Computed values

Formula; Case; Method; Remark; (+1/0) charge transition level above the a-La2O3 VBM [eV]
interstitial H near the interface of amorphous La2O3 on amorphous SiO2; 3.5 Å into the amorphous SiO2 from interface 2, bonded to 1 O at charge +1, bonded to 1 Si at charge -1; HISS; "one site in one model; one charge is only metastable; not converged with the cell's size; its depth differs with its charge; the same calculation in HSE06 missed its lab check"; 5.75